{"formula": "Zr substituting for Al at the (211) twin boundary in θ-CuAl2", "case": "substituting for Al 1.0 Å from the boundary plane, one solute atom per 0.74 nm²", "xc": "DFT-r2SCAN", "remark": "not checked against measurements", "energy change on moving the solute from a substitutional site in bulk CuAl2 to the segregation site [eV]": -0.18}
{"formula": "substitutional Cl at an Al site of the coincidence interface joining Al-terminated θ-phase CuAl2(001) to N-terminated WC-structured TaN(0001)", "case": "solute occupying an Al site 2.2 Å from the interface plane, one per 1.08 nm², surface cells matched 3:15, rotated by 15°, TaN strained 0.1% and -3.7%", "xc": "DFT-r2SCAN", "remark": "not checked against measurements; an idealized interface, with no sites tried inside the TaN; may depend strongly on the coverage", "energy change on moving the solute from a substitutional site in bulk CuAl2 to the segregation site [eV]": -0.98}